a •Si≡O_3 centre near the polar-face 4H-SiC/SiO₂ interface (4.6 Å into the amorphous SiO2 from interface 1, the Si face, (0001), of 4H-SiC against SiO2, total charge 0, reaction: Si-H + H′2 → Si-H′ + HH′) was studied in DFT (r2SCAN) (remark: one path at one site in one model; the same calculation in HSE06 missed its lab check), where its activation energy of the forward reaction equals 2.81 eV, its activation energy of the reverse reaction equals 2.78 eV and its reaction energy ΔE_r (E_FS − E_IS) equals 0.03 eV.
Within RPBE, a Si dangling bond (backed by two Si and one O) near the interface of SiO2 on Si(001) (model 3) (0.7 Å into the Si from interface 2, total charge 0, reaction: Si-H → H in one of that atom's back bonds) (remark: one path at one site in one model; the same calculation in HSE06 missed its lab check) is found to have an activation energy of the forward reaction of 1.75 eV, an activation energy of the reverse reaction of 0.04 eV and a reaction energy ΔE_r (E_FS − E_IS) of 1.72 eV.
Within LC-ωPBE, an N dangling bond bonded to two Si and one Ga, close to the interface of Si₃N₄ on polar GaN faces (1.4 Å into the amorphous Si3N4 from interface 1, the Ga face, (0001), of GaN against Si3N4, total charge 0, reaction: N• + H2 → N-H + H) (remark: one path at one site in one model; the dangling bond's spin starts on another atom; not checked against measurements) is found to have an activation energy of the forward reaction of 0.71 eV, an activation energy of the reverse reaction of 0.81 eV and a reaction energy ΔE_r (E_FS − E_IS) of -0.11 eV.
a Si dangling bond (two O neighbors and one Si neighbor) near the interface between SiO₂ and Si₀.₇₅Ge₀.₂₅(110) pseudomorphically strained to Si (1.4 Å into the amorphous SiO2 from interface 1, total charge 0, reaction: Si• + H2 → Si-H + H) was studied in DFT (r2SCAN) (remark: one path at one site in one model; the released atom ends up bonded, not free; the same calculation in HSE06 missed its lab check), where its activation energy of the forward reaction equals 0.84 eV, its activation energy of the reverse reaction equals 0.85 eV and its reaction energy ΔE_r (E_FS − E_IS) equals -0.01 eV.
a dangling bond on a Si atom with two Si-Ge bonds and one Si-O bond near the interface of a HfO₂/SiO₂ gate stack on Si₀.₇₅Ge₀.₂₅(001) pseudomorphically strained to Si (0.4 Å into the Si0.75Ge0.25 from interface 4, the lower (001) face of Si0.75Ge0.25 against SiO2, total charge 0, reaction: Si• + HCl → Si-Cl + H) was studied in RPBE (remark: one path at one site in one model; the released atom ends up bonded, not free; not checked against measurements), where its activation energy of the forward reaction equals 0.69 eV.
Within r2SCAN+rVV10, a Si dangling bond back-bonded to three Si atoms near the HfSiO₄/Si(001) interface (0.6 Å into the Si from interface 1, the upper (001) face of Si against HfSiO4, total charge 0, reaction: Si• + H2O → Si-OH + H) (remark: one path at one site in one model; the released atom ends up bonded, not free; an end point may not be fully relaxed; more than one step, with one saddle converged; the path dips below its start; the reactants have a lower arrangement; not checked against measurements) is found to have an activation energy of the forward reaction of 0.70 eV.
Within r2SCAN+rVV10, a regular Si-O bond near the interface of amorphous SiO2 on amorphous InGaZnO4 (0.4 Å into the amorphous InGaZnO4 from interface 1, total charge 0, reaction: among the atoms of Si-O + a free H atom, a step that breaks In-O, In-O and Zn-O and forms In-O, Zn-O, Zn-O and O-H) (remark: one path at one site in one model; a more direct path may be much lower; not checked against measurements) is found to have an activation energy of the forward reaction of 0.24 eV.
an As dangling bond, one As, one Ga and one In backbond, near the Al₂O₃/In₀.₅Ga₀.₅As(001) interface with As-terminated In₀.₅Ga₀.₅As (1.4 Å into the In0.5Ga0.5As from interface 2, the lower As-terminated (001) face of In0.5Ga0.5As against Al2O3, total charge -1, reaction: As-H + H in a bond of the channel → bare As + H2) was studied in HISS (remark: one path at one site in one model; the bonds that change differ from those named; not checked against measurements), where its activation energy of the forward reaction equals 1.59 eV, its activation energy of the reverse reaction equals 1.43 eV and its reaction energy ΔE_r (E_FS − E_IS) equals 0.17 eV.